- Si<sub>2</sub>PN<sub>3</sub> (P2<sub>1</sub>, monoclinic): LDA computed smallest direct gap 2.333 eV
- MgIn<sub>2</sub>P<sub>2</sub> (P6<sub>3</sub>/mmc, hexagonal): AM05 volume 22.9 Å³/atom
- CoNiIn12 (I4/mmm), +1.5% biaxial strain in the (110) plane, other dimensions held: PBEsol density of states within about 0.4 eV of the Fermi level 0.567 states/eV per atom, mean in-plane stress, positive in tension 1.670 GPa
- W<sub>4</sub>NiGaS<sub>8</sub> (F-43m, cubic): r2SCAN formation energy -0.73 eV/atom
- Cu<sub>2</sub>InAlO<sub>4</sub> (P2/m, monoclinic): r2SCAN lattice constant a 5.406 Å, lattice constant b 3.059 Å, lattice constant c 5.989 Å, density 5.869 g/cm³, mean distance to the nearest neighbour 1.891 Å, β of the conventional cell 108.0 °
- wurtzite indium arsenide: PBEsol (remark: doubtful: it includes the strain energy of another functional's geometry) formation energy -0.22 eV/atom; vs expt.: InAs (zincblende, F-43m): formation enthalpy -57.7 kJ/mol (300 K)
- Ba<sub>6</sub>Ni<sub>5</sub>O<sub>15</sub> (R32, rhombohedral): HSEsol largest spin moment on one atom 1.717 μB
- CoPt<sub>3</sub>Ni<sub>12</sub> (P4/mmm, tetragonal): EAM (force field) lowest optical phonon at the zone centre (negative if imaginary) 62.78 cm⁻¹